DFT results

crystal, symmetry, system, method, result
Ti3VO8, #71, "(100) in-plane biaxial strain of +1.5%, no out-of-plane cell relaxation", r²SCAN, maximum spin magnetic moment on a single atom 0.979 Bohr magnetons; strain energy 6.667 meV atom⁻¹; direction-averaged in-plane stress σ_ip (positive for tension) 7.064 GPa
AgCrTeF2, P4/mmm, spins up-up-down, HSE, maximum spin magnetic moment on a single atom 3.377 Bohr magnetons